Simulation summary

| Formula | Space group | System | Functional | Remark | Formation energy [eV] |
|---|---|---|---|---|---|
| cubic BaSr3 | Fm-3m, cubic | neutral barium antisite on the strontium site (next to 4 Ba and 4 Sr), supercell of 32 atoms, under barium-rich conditions | PBEsol | - | 0.00 |
| monoclinic Pt2SSe3 | Pm, monoclinic | neutral sulfur monovacancy, 24-atom cell, μi = μi(pure element) | vdW-DF-C09 | doubtful: it includes the strain energy of another functional's geometry | 2.38 |
| rhombohedral Zn2SSe | R3m, rhombohedral | neutral selenium monovacancy, 28-atom cell, μi = μi(pure element) | r2SCAN | - | 3.53 |
| NbW3S8 | Pmm2 | neutral W vacancy (site 1 of 3), 24-atom cell, from the pure elements | LDA | doubtful: it includes the strain energy of another functional's geometry | 6.51 |
| beta-strontium disilicide | I41/amd, tetragonal | neutral strontium monovacancy, supercell of 30 atoms, under strontium-rich conditions | SevenNet-0 (machine-learned potential) | - | 2.19 |
| CaSbAsO6 | P312 | neutral O vacancy, 27-atom cell, from the pure elements | PBEsol | - | 3.55 |
| wurtzite aluminum phosphide | P63mc, hexagonal | neutral phosphorus antisite on the aluminum site, supercell of 48 atoms, under phosphorus-rich conditions | PBEsol | - | 1.65 |
| hexagonal BN (boron nitride) | P-6m2, hexagonal | neutral nitrogen monovacancy (site 1 of 2), supercell of 48 atoms, under boron-rich conditions | PET-OMat-S (machine-learned potential) | doubtful: it includes the strain energy of another functional's geometry | 4.54 |